compound, space group, case, functional, remark, result
BCCuY (1 0 0) surface, P4/nmm, 5.3 Å film, r²SCAN+rVV10, doubtful: it includes the strain energy of another functional's geometry, surface energy per unit area 2.30 J/m^2
AgPdPt2Sc4, R-3m, "neutral Pt on the Sc site (14-fold site), 32-atom cell", r²SCAN, doubtful: the result may have an error that comes from the set-up or the analysis, average outward displacement of the defect's nearest neighbors -0.018 Å
CuGaO8W2, C2/c, "substitutional Zn impurity at the Ga site, 1 in 4", DD-RSH-CAM, doubtful, theoretical width of the largest electronic gap close to EF 2.404 eV
CdHgS2, P4/mmm, -, WC, -, electronic density of states near the Fermi level (within about 0.4 eV) 0.245 states/eV per atom; formation energy referenced to the Fm-3m phases of CdS and HgS 5.267 meV atom⁻¹
Ruddlesden–Popper Ca3Mn2O7, Cmc21, "substitutional Al impurity at the Mn site, 12.5% Al", LDA, not the ground state, theoretical energy gap between occupied and unoccupied states 0.000 eV
Cl4OsSc4, C2/c, -, HSE06, -, theoretical minimum vertical band gap 1.494 eV
BaCuIO6, P312, "substitutional S impurity at the O site, 2.08% S", HSE06, -, theoretical width of the largest electronic gap close to EF 1.762 eV; theoretical energy gap between occupied and unoccupied states 1.762 eV; net spin magnetisation per cell 14 μB; maximum spin magnetic moment on a single atom 1.086 μB
CdPb2SeTe2 (0 1 0) surface, Imm2, 9.3 Å film, LDA, -, ionization potential (IP) 4.81 eV